formula  space group  experimental value  method  remark  result
orthorhombic Co3Y3Zn  #63  -  r2SCAN  -  total magnetic moment per atom 0.0 μ_B/atom
Ca2FeO3Br  P4/nmm  -  r²SCAN+U+rVV10 shifted to the HSE06 gap  -  static refractive index n(0) 1.98; ε_∞ 3.91; refractive index at 589 nm 2.03; optical birefringence (λ → ∞) 0.036; Δn(589 nm) 0.048; Abbe number (ν_d) 24
monoclinic Mg2N8Si5  #9  -  r2SCAN  -  elastic stiffness constant C46 -2.3 GPa
monoclinic Ag3Au2La2  #12  -  r2SCAN  -  Au 5d PDOS per atom integrated over occupied states 9.6; occupied Au 5d band center relative to the Fermi level -4.92 eV
tetragonal CGaHfTi2  #123  -  r2SCAN  -  DOS at the Fermi level 0.53 per eV per atom
C2H2Cs2N10  P212121  -  r²SCAN+rVV10 shifted to the HSE06 gap  -  static refractive index n(0) 1.71; ε_∞ 2.92; refractive index at 589 nm 1.73; optical birefringence (λ → ∞) 0.086; Δn(589 nm) 0.093; Abbe number (ν_d) 43
monoclinic Ca2HfO6V  #12  -  r²SCAN+U  -  shear modulus 91.5 GPa; Young's modulus E 235 GPa; lateral contraction ratio ν 0.28; mass density 5.69 g/cc; incompressibility K 181 GPa; universal anisotropy index A^U 0.28
monoclinic Si2Sr3Zn  #14  -  r2SCAN  -  electron effective mass m* 2.00 m_0
orthorhombic Cl5K2LiMg  #36  -  HSE06  -  calculated direct gap E_g^dir 6.31 eV; calculated band gap with SOC 6.31 eV
PbBi2Se2S2  R-3m  -  r²SCAN+rVV10  -  electron effective mass m* 0.21 m_0
RbNaRu2O8  P2/c  -  r2SCAN  -  effective mass of holes at 10° to the ab-plane normal 7.3 m_0; hole effective mass m_h* at 10° from [100] 16 m_0
monoclinic B5LaMgO10  #14  -  r2SCAN  -  O 2p PDOS per atom integrated over occupied states 4.9; barycentre of the filled part of the O 2p band referenced to the valence band edge E_v -2.86 eV
tetragonal CoFe2NRh  #123  -  r2SCAN  metallic, and in good metals electrons carry most of the heat  ratio of bulk to shear moduli (K/G) 2.23; longitudinal speed of sound 6.38 km/s; v_t 3.38 km/s; Debye-averaged speed of sound 3.78 km/s; Debye temperature (Θ_D) 504 K; theoretical minimum κ_L 1.5 W/mK
tetragonal Ba3ClInS4  #140  -  r²SCAN+rVV10 shifted to the HSE06 gap  -  static refractive index n(0) 2.17; ε_∞ 4.71; refractive index at 589 nm 2.25; optical birefringence (λ → ∞) 0.041; Δn(589 nm) 0.050; Abbe number (ν_d) 20
rhombohedral CuNi8Sc3  #160  -  r2SCAN  -  shear modulus 72.1 GPa; Young's modulus E 188 GPa; lateral contraction ratio ν 0.31; mass density 7.20 g/cc; incompressibility K 162 GPa; universal anisotropy index A^U 0.17
monoclinic NaS4YZr  #10  -  r2SCAN  -  principal EFG component V_zz at the Zr site -6.94 ×10²¹ V/m²; asymmetry parameter η of the Zr EFG tensor 0.22; magnitude of C_Q(Zr) 29.5 MHz; highest Zr NQR frequency 8.77 MHz
tetragonal O5PV  #85  -  r²SCAN+rVV10  -  V 3d PDOS per atom integrated over occupied states 2.9; barycentre of the filled part of the V 3d band referenced to the valence band edge E_v -4.19 eV; P 3p PDOS per atom integrated over occupied states 1.0; barycentre of the filled part of the P 3p band referenced to the valence band edge E_v -5.58 eV; O 2p PDOS per atom integrated over occupied states 4.8; barycentre of the filled part of the O 2p band referenced to the valence band edge E_v -3.26 eV
tetragonal CaLaSe2  #123  -  r²SCAN+rVV10  -  bulk modulus B 65 GPa
RbSCl3  P-1  -  r²SCAN+rVV10  -  NN S–Cl separation 2.07 Å; NN Rb–Cl separation 3.19 Å
InGeF5  Immm  -  r2SCAN  -  average partial charge on indium by Bader partitioning 2.22 e; average partial charge on germanium by Bader partitioning 1.61 e; average partial charge on fluorine by Bader partitioning -0.77 e
FrAg2AuS2  C2/m  -  r²SCAN+rVV10 shifted to the HSE06 gap  -  static refractive index n(0) 2.30; ε_∞ 5.30; refractive index at 589 nm 2.46; optical birefringence (λ → ∞) 0.224; Δn(589 nm) 0.320; Abbe number (ν_d) 9.5
monoclinic F5LaMn  #15  -  r²SCAN+U  -  m*_h,b 13 m_0
monoclinic Bi4Pt3  #12  -  r2SCAN  -  cell volume per atom 25 A^3/atom
orthorhombic Co6MoTi  #25  -  r2SCAN  -  maximum local spin magnetic moment μ_spin within a sphere 1.72 Bohr magnetons
tetragonal Rh6SbW  #123  -  r2SCAN  -  lightness (L*) 86; CIELAB red-green coordinate a* 0.00; b* 2; C* 2
rhombohedral Ag3F12Sr  #167  -  r2SCAN  -  mean Bader basin volume V_Bader of Ag 14.2 Å^3; mean Bader basin volume V_Bader of Sr 16.4 Å^3; mean Bader basin volume V_Bader of F 13.2 Å^3
Bi4(BO3)4(O2)  P-1  -  r2SCAN  -  mean Bader basin volume V_Bader of Bi 19.2 Å^3; mean Bader basin volume V_Bader of B 1.5 Å^3; mean Bader basin volume V_Bader of O 14.7 Å^3
orthorhombic F2O2Sn3  #62  -  r²SCAN + SOC  -  VB spin splitting 0.00 meV; VB spin-splitting coefficient α 0.00 eV Å; conduction-electron spin splitting 0.00 meV; CB spin-splitting coefficient α 0.00 eV Å
ZrAg2Au  I-4m2  -  r2SCAN  -  reflectance at 450 nm 39 %; reflectance at 550 nm 43 %; reflectance at 633 nm 51 %; reflectance at 650 nm 53 %
orthorhombic LaSrZn10  #47  -  r2SCAN  -  bulk modulus B 72 GPa
Ba6ZrS8  Fm-3m  -  r²SCAN+rVV10  -  cell volume per atom 33 A^3/atom
anticotunnite Na2S  -  Na2S (Fm-3m): density 1.856 g/cm³ (293 K); Na2S (antifluorite, Fm-3m): bulk modulus 49.4 GPa  r2SCAN  -  shear modulus 14.4 GPa; Young's modulus E 37.5 GPa; lateral contraction ratio ν 0.30; mass density 2.04 g/cc; incompressibility K 30.9 GPa; universal anisotropy index A^U 1.8